First-principles data

crystal & symmetry & case & theory & remark & result \\
\hline
tetragonal Cu$_2$NiTi & No. 139 & - & r2SCAN & - & average volume per atom 12 Å^3/atom \\
K6MgAu8 & Immm & - & r2SCAN+rVV10, from the optical spectrum & - & ħω_p (Drude) 4.33 eV \\
trigonal Tc$_2$SnO$_8$ & No. 147 & - & the Bethe-Salpeter equation (on r2SCAN's bands) & - & Bethe-Salpeter binding energy E$_b$ of the first singlet exciton 0.712 eV; splitting between the lowest singlet and the lowest bright exciton 44 meV; splitting between the lowest singlet and the first non-dark singlet 44 meV; first bright exciton's total oscillator strength 2.43 per nm³; first bright exciton's oscillator strength in its most strongly absorbed polarisation 3.6 per nm³; energy of the lowest singlet exciton relative to the lowest triplet 152.8 meV \\
tetragonal Nb$_2$Ti$_2$Ba$_3$KO$_{12}$ & No. 115 & - & r2SCAN & - & ρ 5.89 g/cc; energy relative to the most stable decomposition products 2 meV/atom; cohesive energy (E$_{coh}$) 6.36 eV atom⁻¹; N(E$_F$) 0.20 per eV per atom \\
rhombohedral Mg$_2$La$_6$P$_3$S$_4$ & No. 166 & - & r2SCAN+rVV10 & - & optical transmission window width above the lowest-energy plasmon 0.00 eV; spectral width of the hyperbolic region 0.21 eV; CIELAB chroma 17; lightness in CIE L*a*b* colour space 44; a* (+ red, − green) 3; b* value -16 \\
rhombohedral CoAlB$_2$O$_6$ & No. 148 & - & DD-r2SCANH & - & theoretical band gap 5.2 eV \\
cubic Mg$_{23}$Ba$_6$Si (331) surface & No. 225 & - & r2SCAN & - & specific surface energy 0.6 J m-2 \\
monoclinic Cd$_2$MgTe$_3$ & No. 9 & - & DD-r2SCANH with spin-orbit coupling & - & DD-r2SCANH minimum direct gap minus fundamental gap 0.00 eV \\
tetragonal Zn$_2$BaN$_2$ (001) surface & No. 141 & - & r2SCAN & - & ionisation energy 3.4 eV \\
orthorhombic Ti$_4$Bi$_2$Pb$_2$O$_{13}$ & No. 44 & - & r2SCANh & - & average volume per atom 13 Å^3/atom \\
tetragonal ZnSnAs$_2$ (zinc tin arsenide) & No. 112 & (102)-oriented surface & r2SCAN+rVV10 & may be polar & specific surface energy 0.9 J m-2 \\
Rb2NaBiF6 & C2/m & - & r2SCAN & - & ρ 4.76 g/cc; cohesive energy (E$_{coh}$) 3.85 eV atom⁻¹ \\